Calculated properties

reaction SiI* + H* → HI* + Si* on Ni/Si-terminated NiSi(111)
functional: optB88-vdW//rev-vdW-DF2
remark: not checked against measurements
reaction energy at infinite separation of the adsorbed species: 1.56 eV

dissociation of adsorbed CHCH$_{2}$OH into adsorbed CCH$_{2}$OH and H on Co(0001)
functional: RPBE//rev-vdW-DF2
remark: not checked against measurements
reaction energy at infinite separation of the adsorbed species: -0.47 eV

the reaction cyclo[CH2CH2CH2CH2CH2]* → cyclo[CH2CH2CH2CH2CH]* + H* on Al/Co-terminated CoAl(110)
functional: rev-vdW-DF2
remark: not checked against measurements
reaction energy at infinite separation of the adsorbed species: -0.11 eV

dissociation of adsorbed Mo(OH)Cl$_{4}$ into adsorbed MoCl$_{4}$ and OH on Si-terminated hexagonal MoSi$_{2}$(10$\bar{1}$1)
functional: rev-vdW-DF2
remark: this method puts whole depositions too far uphill; the surface itself rearranges
reaction energy at infinite separation of the adsorbed species: -0.11 eV

reaction TiCpCl3* + Al* → TiCpCl2* + AlCl* on Al-terminated Al3Ti(110)
functional: rev-vdW-DF2
remark: this method puts whole depositions too far uphill
reaction energy at infinite separation of the adsorbed species: -1.15 eV

pristine Ru(0001), reaction [C4H9S]* + CoCp(CO)2 → [C4H9S]Co(C5H5)(CO)* + CO (CoCp(CO)2 = dicarbonyl(cyclopentadienyl)cobalt) at a full inhibitor layer of butanethiol (bound by BuSH → C4H9S* + ½ H2; 5.7 per nm²), less one molecule per cell,, lateral cell area: 1.57 nm²
functional: r2SCAN+rVV10
remark: not checked against measurements; a spectator ligand has slipped on or left its metal
adsorbed-product state energy with respect to the isolated reactants: -1.11 eV

amorphous MoO3 with 4.1 OH per nm² (a model of molybdenum's native oxide), reaction MoCl5 → MoCl4* + Cl* at a full inhibitor layer of aniline (bound by aniline + OH* → C6H6N* + H2O; 2.7 per nm²), less one molecule per cell,, 1.46 nm² cell
functional: rev-vdW-DF2//r2SCAN+rVV10
remark: not checked against measurements; its electronic state is in doubt; one patch of a glass that a learned potential made
adsorbed-product state energy with respect to the isolated reactants: -1.26 eV

elementary step H$_{2}$* → 2H* on Ir(111) with a F precoverage of 13.6 × 10¹⁴ atoms/cm², simulation cell of 1.03 nm² in the surface plane
functional: r2SCAN+rVV10//rev-vdW-DF2
remark: not checked against measurements
reaction energy at infinite separation of the adsorbed species: 0.00 eV

reaction Al(Cp)* → Al* + (Cp)* on Al/Rh-terminated RhAl(110)
functional: r2SCAN+rVV10//rev-vdW-DF2
remark: this method puts whole depositions too far uphill
reaction energy at infinite separation of the adsorbed species: 0.79 eV

dissociation of adsorbed CHCHCCHCHO into adsorbed CHCHCCHCO and H on Cu(111)
functional: r2SCAN+rVV10//rev-vdW-DF2
remark: not checked against measurements
reaction energy at infinite separation of the adsorbed species: 0.38 eV

the reaction TiCl2* → TiCl* + Cl* on Al-terminated γ-TiAl(110)
functional: RPBE//rev-vdW-DF2
remark: this method puts whole depositions too far uphill; may include the slab's own magnetism
reaction energy at infinite separation of the adsorbed species: 0.68 eV

conversion of adsorbed CH$_{2}$NC and adsorbed oxygen into adsorbed CHNC and adsorbed OH on Ni(111)
functional: r2SCAN+rVV10//rev-vdW-DF2
remark: not checked against measurements
reaction energy at infinite separation of the adsorbed species: 0.05 eV